Computed values

Calculations on a defect pair of a substitutional Zn dopant and Ni in an interstitial position in diamond cubic Si (M_tot = 2 μ_B at q = 0, M_tot = 1 μ_B at q = -1) with r2SCAN meta-GGA (remark: the spin is unsure; from an extrapolated curve; such barriers missed their lab check, and real ones can be far lower) yield an electron capture barrier E_b (classical, CCD, initial charge state q = 0) of 0.10 eV and a classical hole trapping barrier from configuration-coordinate potential energy curves, defect charge -1 before capture of 0.80 eV.
With HSE06 hybrid DFT, we obtain for Hg on Hf's site in monoclinic HfO2 [P21/c] (net spin 1 μB at charge -3 and 0 μB at charge -4, in a metastable form at charge -3) (remark: one charge is never the lowest (negative U); it has rearranged away from the named sites; the host also self-traps holes; such barriers missed their lab check, and real ones can be far lower) a classical hole trapping barrier from configuration-coordinate potential energy curves, defect charge -4 before capture of 2.29 eV and a Marcus hole-capture barrier, q = -4 of 1.01 eV.
Calculations on Rh incorporated on the Ga sublattice in wurtzite GaN (M_tot = 2 μ_B at q = 0, M_tot = 3 μ_B at q = -1) with HSE06 hybrid DFT (remark: such barriers missed their lab check, and real ones can be far lower) yield an electron capture barrier E_b (classical, CCD, initial charge state q = 0) of 0.10 eV, a Marcus barrier for electron capture in charge state 0 of 0.11 eV and a Marcus hole-capture barrier, q = -1 of 0.76 eV.
Calculations on Mg incorporated on the Hf sublattice in ZrHfO4 [Pc] (M_tot = 1 μ_B at q = -1, M_tot = 0 μ_B at q = -2) with HISS (remark: one charge is never the lowest (negative U); the host also self-traps holes; from an extrapolated curve; such barriers missed their lab check, and real ones can be far lower) yield a classical hole trapping barrier from configuration-coordinate potential energy curves, defect charge -2 before capture of 0.01 eV.
With HISS, we obtain for Cu on Si's site in 4H-SiC [P63mc] (on the hexagonal site of Si, net spin 3 μB at charge 0 and 2 μB at charge -1) (remark: such barriers missed their lab check, and real ones can be far lower) a classical hole trapping barrier from configuration-coordinate potential energy curves, defect charge -1 before capture of 1.43 eV and a Marcus hole-capture barrier, q = -1 of 1.25 eV.
Calculations on Te incorporated on the O sublattice in monoclinic Ga2O3 (O site in a shell of 3 Ga, mean radius 1.91 Å, charge states +1 and 0 with net moments of 1 μB and 0 μB respectively) with DD-r2SCAN (remark: one charge is never the lowest (negative U); such barriers missed their lab check, and real ones can be far lower) yield an electron capture barrier E_b (classical, CCD, initial charge state q = +1) of 0.64 eV and a Marcus barrier for electron capture in charge state +1 of 0.69 eV.
Calculations on a defect pair of P incorporated on the Si sublattice and H in an interstitial position in beta-Si3N4 [P6_3/m] (M_tot = 0 μ_B at q = 0, M_tot = 1 μ_B at q = -1) with HSE06 hybrid DFT (remark: it has rearranged away from the named sites; one charge is never the lowest (negative U); from an extrapolated curve; such barriers missed their lab check, and real ones can be far lower) yield an electron capture barrier E_b (classical, CCD, initial charge state q = 0) of 0.05 eV, a Marcus barrier for electron capture in charge state 0 of 0.05 eV and a Marcus hole-capture barrier, q = -1 of 0.89 eV.
Calculations on a defect pair of a Ga-site vacancy and an O-site vacancy in ZnGaInO4 [P2/m] (no cation disorder, O site with first shell of 2 Ga + 2 Zn at mean distance 1.99 Å, net spin moment 1 μB in charge state 0 and 0 μB in charge state -1) with HISS (remark: such barriers missed their lab check, and real ones can be far lower) yield an electron capture barrier E_b (classical, CCD, initial charge state q = 0) of 0.16 eV, a Marcus barrier for electron capture in charge state 0 of 0.22 eV and a Marcus hole-capture barrier, q = -1 of 0.02 eV.
With r2SCAN meta-GGA, we obtain for Ir in an interstitial position in α-Al2O3 (M_tot = 0 μ_B at q = +1, M_tot = 1 μ_B at q = 0) (remark: one charge is never the lowest (negative U); from an extrapolated curve; such barriers missed their lab check, and real ones can be far lower) an electron capture barrier E_b (classical, CCD, initial charge state q = +1) of 0.04 eV.
With HSE06 hybrid DFT, we obtain for S incorporated on the O sublattice in m-ZrO2 (O site in a shell of 3 Zr, mean radius 2.09 Å, charge states +4 and +3 with net moments of 0 μB and 1 μB respectively) (remark: it has rearranged away from the named sites; one charge is never the lowest (negative U); one vibration describes it poorly; such barriers missed their lab check, and real ones can be far lower) an electron capture barrier E_b (classical, CCD, initial charge state q = +4) of 1.04 eV and a Marcus barrier for electron capture in charge state +4 of 0.06 eV.
With r2SCAN meta-GGA, we obtain for Zn in an interstitial position in α-Ge (M_tot = 0 μ_B at q = +2, M_tot = 1 μ_B at q = +1) (remark: one charge would lose its carrier to a band; such barriers missed their lab check, and real ones can be far lower) a classical hole trapping barrier from configuration-coordinate potential energy curves, defect charge +1 before capture of 0.51 eV and a Marcus hole-capture barrier, q = +1 of 0.45 eV.
Calculations on an O-site vacancy in hexagonal La2O3 (at the O site with 6 La neighbors (average distance 2.73 Å), spin moment 0 μB in the +2 charge state and 1 μB in the +1 charge state, with the +2 charge state in a metastable structure) with HSE06 hybrid DFT (remark: from an extrapolated curve; such barriers missed their lab check, and real ones can be far lower) yield an electron capture barrier E_b (classical, CCD, initial charge state q = +2) of 0.27 eV.
Calculations on a Si-site vacancy in Si2N2O [Cmc2_1] (M_tot = 1 μ_B at q = -1, M_tot = 0 μ_B at q = -2, metastable state at q = -2) with DD-r2SCAN (remark: one charge is never the lowest (negative U); from an extrapolated curve; such barriers missed their lab check, and real ones can be far lower) yield a classical hole trapping barrier from configuration-coordinate potential energy curves, defect charge -2 before capture of 1.25 eV.
With DD-r2SCAN, we obtain for Pt incorporated on the Ga sublattice in cubic GaAs (M_tot = 0 μ_B at q = -1, M_tot = 1 μ_B at q = -2) (remark: the spin is unsure; a lower electronic state was found; the carrier changes its orbital on the way; such barriers missed their lab check, and real ones can be far lower) an electron capture barrier E_b (classical, CCD, initial charge state q = -1) of 0.00 eV and a Marcus barrier for electron capture in charge state -1 of 0.00 eV.
With HISS, we obtain for Ge incorporated on the Al sublattice in wurtzite AlN [P6_3mc] (M_tot = 0 μ_B at q = +1, M_tot = 1 μ_B at q = 0) (remark: one charge is never the lowest (negative U); from an extrapolated curve; such barriers missed their lab check, and real ones can be far lower) an electron capture barrier E_b (classical, CCD, initial charge state q = +1) of 0.12 eV and a Marcus barrier for electron capture in charge state +1 of 0.13 eV.
With HISS, we obtain for Mn incorporated on the Zn sublattice in wurtzite ZnO [P6_3mc] (M_tot = 3 μ_B at q = +2, M_tot = 4 μ_B at q = +1) (remark: such barriers missed their lab check, and real ones can be far lower) a classical hole trapping barrier from configuration-coordinate potential energy curves, defect charge +1 before capture of 0.20 eV.
Calculations on B in an interstitial position in zinc-blende SiGe [F-43m] (atomically ordered alloy, net magnetization 0 μB/cell (q = +1), 1 μB/cell (q = 0), metastable structure at q = +1) with r2SCAN meta-GGA (remark: one charge is never the lowest (negative U); from an extrapolated curve; such barriers missed their lab check, and real ones can be far lower) yield a classical hole trapping barrier from configuration-coordinate potential energy curves, defect charge 0 before capture of 0.03 eV.
Calculations on C incorporated on the O sublattice in low quartz (SiO2) (M_tot = 1 μ_B at q = +1, M_tot = 2 μ_B at q = 0, metastable state at q = +1) with r2SCAN meta-GGA (remark: one charge is never the lowest (negative U); from an extrapolated curve; such barriers missed their lab check, and real ones can be far lower) yield a classical hole trapping barrier from configuration-coordinate potential energy curves, defect charge 0 before capture of 0.03 eV and a Marcus hole-capture barrier, q = 0 of 0.04 eV.